* AgInSe<sub>2</sub> (silver indium selenide) (No. 156): r²SCAN lowest optical phonon at the zone centre (negative if imaginary) 26.59 cm⁻¹